| Crystal | Space group | System | Functional | Remark | Result | lab value |
|---|---|---|---|---|---|---|
| Ti5Ru | P4/mmm | - | DFT-HSE06 | - | enthalpy of formation -0.27 eV/atom | - |
| CdSnPAs | I2_12_12_1 | +1% biaxial strain in the (100) plane | HISS | - | computed direct gap Eg,dir 1.089 eV; ΔE vs. the undeformed cell 1.491 meV/atom; average in-plane stress (tensile positive) 0.891 GPa | - |
| In3Ga3As2Sb4 | P3m1 | - | r2SCANh+SOC | - | volume per atom 29.6 Å3/atom | - |
| SiC | P-6m2 | - | PBEsol on HSE06 bands + spin-orbit coupling | - | orientation-averaged electron mobility at 300 K 219.8 cm²/Vs; electron mobility in the ab plane at 300 K 287.9 cm²/Vs; c-axis electron mobility at 300 K 83.39 cm²/Vs; longitudinal electron mobility (parallel to stress, 300 K) 83.39 cm²/Vs; mean electron mobility transverse to the applied stress at 300 K 287.9 cm²/Vs; isotropically averaged hole mobility (T = 300 K) 58.13 cm²/Vs | SiC (4H, P63mc): electron mobility 1000 cm²/(V s) (298 K, undoped), electron mobility 1000 cm²/(V s) (in the basal plane), electron mobility 0.1 m²/(V s), or 1000 cm²/(V s) (along c); SiC (phase not stated): hole mobility 40 cm²/(V s) (300 K, drift mobility, purest material) |
| ZnGa2O4 spinel | - | at 6 GPa | DFT-PBEsol | - | volume per atom 10.1 Å3/atom | - |
| Ba2LaTaO6 | R-3 | +2.4% biaxial strain in the (10-10) plane, other dimensions held | DFT-PBEsol | - | ΔE vs. the undeformed cell 15.04 meV/atom; average in-plane stress (tensile positive) 6.129 GPa | - |
| NaAlSnTeSe3 | P1 | at 2 GPa | DFT-HSE06 | - | computed direct gap Eg,dir 2.853 eV | - |
| Al2Si2O7 | C2/m | - | DFT (LDA) | doubtful | directional harmonic mean hole mass ⟨1/mh*⟩⁻¹ 2.338 m_e | - |
| L12 Mn3Ge | - | +1% biaxial strain in the (001) plane | DFT-HSE06 | - | net magnetic moment μ 3.22 Bohr magnetons per atom | unstrained Mn3Ge (D0_22, I4/mmm): saturation moment per atom 0.23 μB (298 K, composition Mn3.4Ge) |
| Ge2TiF8 | C2/m | - | DSH | - | computed band gap 5.72 eV | - |
| SnMoS4 | Pm | - | r2SCAN+D3(BJ) | - | frequency of the lowest Γ-point optical mode (negative values denote imaginary frequencies) 45.64 1/cm | - |
| Rb2SnHg2Te4 | C2/m | - | HSEsol | - | volume per atom 35.1 Å3/atom | - |
| GeSi4 | C2/m | - | DFT-r2SCAN | - | frequency of the lowest Γ-point optical mode (negative values denote imaginary frequencies) 100.9 1/cm; mean κ_lat (T = 300 K) 57.81 W/m·K; lattice thermal conductivity (κxx + κyy + κzz)/3 at 300 K with one isotope per element 64.39 W/m·K | Si0.8Ge0.2 (alloy, Fd-3m): thermal conductivity 9 W/(m K) (298 K, bulk alloy, approximate) |
| Co2Ni3Ag | P4/mmm | +0.75% biaxial strain in the (001) plane | DFT-PBEsol | - | frequency of the lowest Γ-point optical mode (negative values denote imaginary frequencies) 91.19 1/cm | - |
| Hg2STe | P-4m2 | +2% biaxial strain in the (001) plane | DFT-r2SCAN | - | ΔE vs. the undeformed cell 2.910 meV/atom; average in-plane stress (tensile positive) 0.742 GPa | - |
| HfAu4Al3 | P4/mmm | - | PET-OMat-S (machine-learned potential) | - | polycrystalline shear modulus in the Voigt-Reuss-Hill approximation 21.27 GPa; modulus of elasticity (Hill average) 60.32 GPa; C11 150.2 GPa; C12 97.67 GPa; C13 115.9 GPa; C33 139.7 GPa | - |